DFT results

formula, case, method, remark, result
"Sb-doped 4H-SiC (P6₃mc, 3.0×10²¹ cm⁻³, 6.25% of C sites substituted)", "periodic array of neutral dopants, site beside 4 Si (hexagonal), at the undoped r2SCAN lattice, site symmetry 3m, no spin-orbit coupling", LAK on r²SCAN geometries, "not checked against measurements; another form is close in energy, and other methods may prefer it; the valence band edge is ill-defined", theoretical mean energy of the third-lowest majority-spin impurity band in the gap (above the valence band edge) 1.79 eV; theoretical bottom of the third-lowest majority-spin impurity band in the gap (above the valence band edge) 1.58 eV; theoretical top of the third-lowest majority-spin impurity band in the gap (above the valence band edge) 2.16 eV; filling of the third-lowest majority-spin impurity band in the gap 83 %; share on Sb of the third-lowest majority-spin impurity band in the gap 24 %; share on Sb's neighbors of the third-lowest majority-spin impurity band in the gap 27 %
4H-SiC (P63mc) with Al on 6.25% of the C sites (3.0×10²¹ cm⁻³), "periodic array of neutral dopants, site beside 4 Si (hexagonal), at the undoped r2SCAN lattice, site symmetry 3m, no spin-orbit coupling", HSE06 on r²SCAN geometries, "not checked against measurements; another form is close in energy, and other methods may prefer it", theoretical mean energy of the third-lowest majority-spin impurity band in the gap (above the valence band edge) 2.14 eV; theoretical bottom of the third-lowest majority-spin impurity band in the gap (above the valence band edge) 1.18 eV; theoretical top of the third-lowest majority-spin impurity band in the gap (above the valence band edge) 2.80 eV; filling of the third-lowest majority-spin impurity band in the gap 94 %; share on Al of the third-lowest majority-spin impurity band in the gap 24 %; share on Al's neighbors of the third-lowest majority-spin impurity band in the gap 37 %